HSE06 on r2SCAN geometries gives an O atom (bonded to 1 In, 1 Ga and 1 Zn at 1.92 to 2.17 Å) in amorphous oxide with a metal composition of In:Ga:Zn = 3:2:1 (quenched structure 8, no defects) (remark: such values missed their lab check; a learned potential made the glass) a ¹⁷O quadrupole coupling constant (C_Q) of 4.14 MHz.

r2SCAN gives an O atom (bonded to 2 In and 2 Zn; 3.09 Å from the defect) at an O vacancy holding two H (charge 0; as two H on metals; the missing O was bonded to 1 In and 2 Zn; nearest metals Zn at 2.0 Å, In at 2.1 Å, Zn at 2.3 Å, In at 3.4 Å and In at 3.4 Å) in non-crystalline In-Zn oxide of metal composition In:Zn = 2:1 (remark: such values missed their lab check; a learned potential made the glass; the sign means little, as η is near 1) a ¹⁷O quadrupole coupling constant (C_Q) of 1.34 MHz and an EFG asymmetry parameter η of 0.98.

LAK on r2SCAN geometries predicts that an O atom (bonded to 3 In and 1 Ga; 3.38 Å from the defect) at an O vacancy (charge +2; the missing O was bonded to 4 In; nearest metals In at 2.1 Å, In at 2.2 Å, In at 2.4 Å, In at 2.7 Å and In at 3.2 Å) in amorphous In-Ga oxide (In:Ga = 2:1) (remark: such values missed their lab check; a learned potential made the glass) has a ¹⁷O quadrupole coupling constant (C_Q) of -1.60 MHz.

HSE06 on r2SCAN geometries gives an O atom (neighbours Ga at 1.82 Å (which has 4 O), Ga at 1.86 Å (4 O), Zn at 2.05 Å (4 O); 2.8 Å from the defect) at an O vacancy with one H 3.3 Å away (charge -1; as H on metal; the missing O was bonded to 2 Ga and 1 Zn; the metals nearest to the vacant site are In at 1.5 Å, Ga at 1.8 Å, Zn at 2.1 Å, In at 3.2 Å and Ga at 3.3 Å) in amorphous oxide with a metal composition of In:Ga:Zn = 1:2:1 (remark: such values missed their lab check; a learned potential made the glass; metals trap two of the electrons, and in HSE06 such forms are almost never as stable as charge +1) a ¹⁷O quadrupole coupling constant (C_Q) of 6.14 MHz and an EFG asymmetry parameter η of 0.21.

r2SCAN predicts that an O atom (bonded to 1 In and 1 Ga at 1.79 to 2.01 Å) in amorphous oxide with a metal composition of In:Ga:Zn = 2:3:1 (quenched structure 6, no defects) (remark: such values missed their lab check; a learned potential made the glass) has a ¹⁷O quadrupole coupling constant (C_Q) of -6.37 MHz and an EFG asymmetry parameter η of 0.68.

HSE06 on r2SCAN geometries predicts that an O atom (bonded to 2 In and 2 Ga; 3.40 Å from the defect) at interstitial H (charge +1; as a hydroxyl; nearest metals Ga at 2.3 Å, Ga at 2.5 Å, Ga at 2.6 Å, In at 2.8 Å and In at 2.9 Å) in amorphous In-Ga oxide (In:Ga = 1:2) (remark: such values missed their lab check; a learned potential made the glass) has a ¹⁷O quadrupole coupling constant (C_Q) of 1.71 MHz.

r2SCAN predicts that an O atom (bonded to 3 Ga; 2.90 Å from the defect) at an O vacancy (charge 0; the missing O was bonded to 3 Ga; nearest metals Ga at 1.5 Å, Ga at 1.5 Å, Ga at 3.4 Å, Ga at 3.7 Å and Ga at 3.7 Å) in non-crystalline In-Ga oxide of metal composition In:Ga = 1:5 (remark: such values missed their lab check; a learned potential made the glass; includes a lasting rearrangement of the glass) has a ¹⁷O quadrupole coupling constant (C_Q) of 5.61 MHz and an EFG asymmetry parameter η of 0.64.

HSE06 on r2SCAN geometries predicts that an O atom (bonded to 1 Ga and 3 Zn; 3.44 Å from the defect) at interstitial H (charge -1; as a hydroxyl; nearest metals Ga at 2.4 Å, Zn at 2.5 Å, Zn at 3.1 Å, Ga at 3.1 Å and Zn at 3.2 Å) in non-crystalline Ga-Zn oxide of metal composition Ga:Zn = 2:1 (remark: such values missed their lab check; a learned potential made the glass; it may ionize in a larger cell; metals trap two of the electrons) has a ¹⁷O quadrupole coupling constant (C_Q) of -2.52 MHz.

r2SCAN predicts that an O atom (bonded to 3 Ga; 1.98 Å from the defect) at interstitial H (charge -1; as a hydroxyl; nearest metals Ga at 2.3 Å, Ga at 2.5 Å, Ga at 2.7 Å, Ga at 2.8 Å and Ga at 3.0 Å) in amorphous Ga2O3 (remark: such values missed their lab check; a learned potential made the glass; metals trap two of the electrons; includes a lasting rearrangement of the glass) has a ¹⁷O quadrupole coupling constant (C_Q) of 3.81 MHz and an EFG asymmetry parameter η of 0.55.

LAK on r2SCAN geometries predicts that an O atom (bonded to 4 Zn; 3.10 Å from the defect) at an O vacancy with one H 3.9 Å away (charge -1; as H on metal; the missing O was bonded to 1 In and 3 Zn; the metals nearest to the vacant site are In at 1.7 Å, Zn at 1.8 Å, In at 2.4 Å, In at 2.5 Å and Zn at 3.2 Å) in non-crystalline In-Zn oxide of metal composition In:Zn = 1:2 (remark: such values missed their lab check; a learned potential made the glass; it may ionize in a larger cell; metals trap two of the electrons, and in HSE06 such forms are almost never as stable as charge +1; includes a lasting rearrangement of the glass) has a ¹⁷O quadrupole coupling constant (C_Q) of -3.13 MHz.

r2SCAN gives an O atom (bonded to 3 Ga and 1 Zn at 1.88 to 2.16 Å) in amorphous Ga-Zn oxide (Ga:Zn = 5:1) (defect-free, quenched sample 4) (remark: such values missed their lab check; a learned potential made the glass) a ¹⁷O quadrupole coupling constant (C_Q) of 2.36 MHz and an EFG asymmetry parameter η of 0.78.

r2SCAN gives an O atom (bonded to 1 Ga and 2 Zn; 2.86 Å from the defect) at an O vacancy with one H 4.0 Å away (charge -1; as H on metal; the missing O was bonded to 1 In, 1 Ga and 1 Zn; the metals nearest to the vacant site are Ga at 1.4 Å, In at 1.7 Å, Zn at 2.2 Å, Zn at 3.3 Å and In at 3.5 Å) in InGaZnO₄ (amorphous) (remark: such values missed their lab check; a learned potential made the glass; metals trap two of the electrons, and in HSE06 such forms are almost never as stable as charge +1) a ¹⁷O quadrupole coupling constant (C_Q) of 5.69 MHz and an EFG asymmetry parameter η of 0.67.